{"compound": "H_i in a-In-Sn-Zn-O (In:Sn:Zn = 4:1:1)", "method": "HSE06 (relaxed in HSE06)", "remark": "a learned potential made the glass; not checked against measurements; some of its traps are shallow in r2SCAN, and may ionise in a larger cell", "σ[E(OH + 2 adjacent trapped e⁻) − E(hydride)] across sites for q = -1 [eV]": 0.54}